DFT results

[optB88-vdW//rev-vdW-DF2] H transfer to the surface (Si₃H₈* → SiH₃SiH₂SiH₂* + H*) on the Si-terminated NbSi₂(10-12) slab with a preadsorbed I layer of 5.2 atoms nm⁻², in-plane cell area 1.53 nm² (remark: the same calculation in rev-vdW-DF2 missed its lab check on clean surfaces' barriers; the layer rearranges into a higher form than its reference, and a lower one may exist; the surface itself rearranges; no saddle, as the path falls straight to the products): E_max(proposed path) − E(separately adsorbed products) = 0.82 eV
[RPBE//rev-vdW-DF2] elementary step N₂O* → NO* + N* on O-covered Mo(110) with 10.7 preadsorbed O atoms per nm², in-plane cell area 1.12 nm² (remark: the layer rearranges into a higher form than its reference, and a lower one may exist; the layer has a lower arrangement that the search missed; the barrier may be far too high, as the path may not begin at the reactant's lowest pose; the barrier may be far too high, as the top wasn't joined to the reactant; no saddle, as the path falls straight to the products): E_max(proposed path) − E(separately adsorbed products) = 2.61 eV
[rev-vdW-DF2] the reaction O2* → 2 O* on Ir(211) precovered with 1.6 acac per nm², 1.82 nm² cell, acac: acetylacetonate (remark: this method missed its lab check on clean surfaces' barriers; the layer has a lower arrangement that the search missed; the search may have missed a lower arrangement of the layer; no saddle was found on the path): E_max(proposed path) − E(separately adsorbed products) = 2.65 eV, peak energy of the proposed reaction pathway with respect to the gaseous reactant = -2.48 eV
[rev-vdW-DF2] SiH₂I₂* → SiH₂I* + I* step on Si-terminated CoSi₂(111) at a CH₂CHCH₂ precoverage of 6.3 nm⁻², in-plane cell area 1.12 nm² (remark: this method missed its lab check on clean surfaces' barriers; the surface itself rearranges; the layer rearranges into a higher form than its reference, and a lower one may exist; the search may have missed a lower arrangement of the layer; a lower path may have been missed; no saddle, and the path may rise further): E_max(proposed path) − E(separately adsorbed products) = 0.69 eV